Crystal, Space group, Functional, Result
intermetallic VRh8Pt2, #2, r2SCAN, closest V–Pt contact distance 2.65 angstrom; closest Rh–Pt contact distance 2.66 angstrom; nearest-neighbour spacing d(Rh–Rh) 2.67 angstrom; closest V–Rh contact distance 2.68 angstrom
yttrium scandium copper silicide Y2ScCu4Si4, #71, r2SCAN, DOS at EF 0.19 per eV per atom